Simulation summary

| Crystal | Symmetry | System | Theory | Remark | Isotropic ⁷³Ge hyperfine constant [MHz] | b(⁷³Ge) (hyperfine tensor with A∥ = a + 2b) [MHz] |
|---|---|---|---|---|---|---|
| Ge | - | H in an interstitial position, at the measured lattice, charge 0, spin 1/2, about D3d symmetry, nucleus: Ge with 4 Ge at 2.45 Å, 6.95 Å from the atom with the most spin, mean of 6 alike | r²SCAN on HSE06 geometries | this charge is never the stable one; probably depends on the cell's size; the isotropic part lacks core polarization | -4.46 | -0.04 |
| rutile GeO2 | - | defect pair of substitutional N on the O site and substitutional N on the O site, charge +1, spin 1/2, about C1 symmetry, nucleus: Ge with 5 O at 1.86 to 1.94 Å and 1 N at 1.96 Å, 2.74 Å from the atom with the most spin | r²SCAN on HSE06 geometries | this charge is never the stable one; the isotropic part lacks core polarization | -24.0 | -1.29 |
| zinc-blende Si0.5Ge0.5 | F-43m | substitutional Mn on the Si site, an ordered alloy, charge 0, spin 3/2, about C3v symmetry, nucleus: Ge with 3 Si at 2.38 Å and 1 Mn at 2.45 Å, 2.45 Å from the atom with the most spin | HSE06 | may be spin-contaminated; sensitive to the k-mesh; rough, as it's sensitive to the k-mesh; the isotropic part lacks core polarization | 5.45 | 0.01 |